According to Boltzmann equation in r2SCAN+rVV10, with Sn's mass set to 72.6, SnSeS (P2₁/c) (temperature: 300, mass of: Sn, mass: 72.6) has a relative coherence contribution to the lattice thermal conductivity at room temperature (BTE, r2SCAN, one element's mass changed) of 5.51 %, a relative weight of four-phonon processes in the scattering of heat-conducting phonons at room temperature after changing the mass of one atomic species (r2SCAN Boltzmann transport) of 17.3 %, a Λ_50 at room temperature (phonon BTE, r2SCAN, mass of one element changed) of 17.2 nm, a BTE-calculated LTC along the a axis at room temperature using r2SCAN with one element assigned a different mass of 0.83 W/mK, a b-axis lattice thermal conductivity at room temperature (BTE, r2SCAN) with the atomic mass of one element changed of 1.17 W/mK and a lattice thermal conductivity along the c axis at room temperature (BTE, r2SCAN, one element's mass modified) of 1.97 W/mK. At the Boltzmann equation in r2SCAN, with Li's mass set to 24.3 level, LiSi₂N₃ (Cmc2₁) (temperature: 300, mass of: Li, mass: 24.3) shows a relative coherence contribution to the lattice thermal conductivity at room temperature (BTE, r2SCAN, one element's mass changed) of 1.46 %, a relative weight of four-phonon processes in the scattering of heat-conducting phonons at room temperature after changing the mass of one atomic species (r2SCAN Boltzmann transport) of 6.8 %, a Λ_50 at room temperature (phonon BTE, r2SCAN, mass of one element changed) of 188.8 nm, a BTE-calculated LTC along the a axis at room temperature using r2SCAN with one element assigned a different mass of 25.45 W/mK, a b-axis lattice thermal conductivity at room temperature (BTE, r2SCAN) with the atomic mass of one element changed of 30.80 W/mK and a lattice thermal conductivity along the c axis at room temperature (BTE, r2SCAN, one element's mass modified) of 31.95 W/mK. According to Boltzmann equation in r2SCAN, with Te's mass set to 32, La₂TeS₂ (P-3m1) (temperature: 300, mass of: Te, mass: 32.0) has a relative coherence contribution to the lattice thermal conductivity at room temperature (BTE, r2SCAN, one element's mass changed) of 1.64 %, a relative weight of four-phonon processes in the scattering of heat-conducting phonons at room temperature after changing the mass of one atomic species (r2SCAN Boltzmann transport) of 5.5 %, a Λ_50 at room temperature (phonon BTE, r2SCAN, mass of one element changed) of 53.1 nm, a BTE-calculated LTC along the a axis at room temperature using r2SCAN with one element assigned a different mass of 4.74 W/mK, a b-axis lattice thermal conductivity at room temperature (BTE, r2SCAN) with the atomic mass of one element changed of 4.74 W/mK and a lattice thermal conductivity along the c axis at room temperature (BTE, r2SCAN, one element's mass modified) of 3.79 W/mK. According to Boltzmann equation in r2SCAN+rVV10, with Zn's mass set to 200.6, Hg₃ZnS₄ (P-43m) (temperature: 300, mass of: Zn, mass: 200.6) has a relative coherence contribution to the lattice thermal conductivity at room temperature (BTE, r2SCAN, one element's mass changed) of 22.44 %, a relative weight of four-phonon processes in the scattering of heat-conducting phonons at room temperature after changing the mass of one atomic species (r2SCAN Boltzmann transport) of 49.4 %, a Λ_50 at room temperature (phonon BTE, r2SCAN, mass of one element changed) of 4.5 nm, a BTE-calculated LTC along the a axis at room temperature using r2SCAN with one element assigned a different mass of 0.74 W/mK, a b-axis lattice thermal conductivity at room temperature (BTE, r2SCAN) with the atomic mass of one element changed of 0.74 W/mK and a lattice thermal conductivity along the c axis at room temperature (BTE, r2SCAN, one element's mass modified) of 0.74 W/mK. At the Boltzmann equation in r2SCAN, with Sb's mass set to 20 level, SbO2F (Cc) (temperature: 300, mass of: Sb, mass: 20.0) shows a relative coherence contribution to the lattice thermal conductivity at room temperature (BTE, r2SCAN, one element's mass changed) of 3.00 %, a relative weight of four-phonon processes in the scattering of heat-conducting phonons at room temperature after changing the mass of one atomic species (r2SCAN Boltzmann transport) of 6.0 %, a Λ_50 at room temperature (phonon BTE, r2SCAN, mass of one element changed) of 25.6 nm, a BTE-calculated LTC along the a axis at room temperature using r2SCAN with one element assigned a different mass of 14.64 W/mK, a b-axis lattice thermal conductivity at room temperature (BTE, r2SCAN) with the atomic mass of one element changed of 10.81 W/mK and a lattice thermal conductivity along the c axis at room temperature (BTE, r2SCAN, one element's mass modified) of 12.82 W/mK. According to Boltzmann equation in r2SCAN, with Ba's mass set to 226, BaTi2O5 (C2) (temperature: 300, mass of: Ba, mass: 226.0) has a relative coherence contribution to the lattice thermal conductivity at room temperature (BTE, r2SCAN, one element's mass changed) of 25.94 %, a relative weight of four-phonon processes in the scattering of heat-conducting phonons at room temperature after changing the mass of one atomic species (r2SCAN Boltzmann transport) of 8.2 %, a Λ_50 at room temperature (phonon BTE, r2SCAN, mass of one element changed) of 39.4 nm, a BTE-calculated LTC along the a axis at room temperature using r2SCAN with one element assigned a different mass of 2.61 W/mK, a b-axis lattice thermal conductivity at room temperature (BTE, r2SCAN) with the atomic mass of one element changed of 3.03 W/mK and a lattice thermal conductivity along the c axis at room temperature (BTE, r2SCAN, one element's mass modified) of 2.32 W/mK. According to Boltzmann equation in r2SCAN+rVV10, with S's mass set to 127.6, monoclinic Cu2SiS3 (Cc) (temperature: 300, mass of: S, mass: 127.6) has a relative coherence contribution to the lattice thermal conductivity at room temperature (BTE, r2SCAN, one element's mass changed) of 2.93 %, a relative weight of four-phonon processes in the scattering of heat-conducting phonons at room temperature after changing the mass of one atomic species (r2SCAN Boltzmann transport) of 12.3 %, a Λ_50 at room temperature (phonon BTE, r2SCAN, mass of one element changed) of 128.4 nm, a BTE-calculated LTC along the a axis at room temperature using r2SCAN with one element assigned a different mass of 5.08 W/mK, a b-axis lattice thermal conductivity at room temperature (BTE, r2SCAN) with the atomic mass of one element changed of 4.55 W/mK and a lattice thermal conductivity along the c axis at room temperature (BTE, r2SCAN, one element's mass modified) of 5.29 W/mK. According to Boltzmann equation in r2SCAN, with Al's mass set to 69.7, Cu2InAlS4 (I-42m) (temperature: 300, mass of: Al, mass: 69.7) has a relative coherence contribution to the lattice thermal conductivity at room temperature (BTE, r2SCAN, one element's mass changed) of 1.46 %, a relative weight of four-phonon processes in the scattering of heat-conducting phonons at room temperature after changing the mass of one atomic species (r2SCAN Boltzmann transport) of 16.8 %, a Λ_50 at room temperature (phonon BTE, r2SCAN, mass of one element changed) of 157.0 nm, a BTE-calculated LTC along the a axis at room temperature using r2SCAN with one element assigned a different mass of 8.36 W/mK, a b-axis lattice thermal conductivity at room temperature (BTE, r2SCAN) with the atomic mass of one element changed of 8.36 W/mK and a lattice thermal conductivity along the c axis at room temperature (BTE, r2SCAN, one element's mass modified) of 6.81 W/mK.